Simulation summary

Crystal; Symmetry; Functional; E_f [eV per atom]
Ca5Ni2Sb; I4/mcm; r²SCAN; -0.41
ZrNi3Si2; C2/m; r²SCAN; -0.77
Ta3W; R-3m; r²SCAN; -0.03
GeVS2; P63/mmc; r²SCAN; -0.69
Ca2(PO4)Br; Pbcm; r²SCAN; -3.01
NaLi2InBr6; R3; r2SCAN+rVV10; -1.44
ordered Mg3In0.8Ga0.2; P4/mmm; r²SCAN; -0.10
Ti5NiRh4; P4/mmm; r²SCAN; -0.69
BiAs3Se6; P21/m; r2SCAN+rVV10; -0.18
Ba2PtCmO6; Fm-3m; r²SCAN; -2.41
Y2Co3Si5; C2/c; r²SCAN; -0.71
HfGa2Ge; I4/mmm; r²SCAN; -0.30